Simulation summary

According to PBEsol, F diffusion in fcc Rh (bulk) (remark: the same calculation in r2SCAN missed its lab check) has an energy of the substitutional F above the most stable state of F there of 0.00 eV, an energy of the pair of substitutional F and a vacancy on Rh sites above the most stable state of F there of 0.96 eV and an energy of the interstitial F above the most stable state of F there of 1.62 eV. At the RPBE level, F diffusion along the Σ17 (530)[001] symmetric tilt grain boundary in bcc W (remark: the same calculation in r2SCAN missed its lab check) shows an energy of the substitutional F above the most stable state of F there of 0.00 eV and an energy of the interstitial F above the most stable state of F there of 0.07 eV.